Simulation summary

PBE gives WMoO$_{6}$ [P4mm] (+1.5% biaxial strain in the (001) plane) a unit-cell parameter a of 5.411 Å, a cell parameter along the c axis of 3.999 Å, a crystal density of 5.329 g cm⁻³, an average distance from each atom to its closest neighbor of 1.837 Å, a longest O bond length in the first coordination shell of 1.933 Å and a strain along the (001) plane normal of -1.637 %.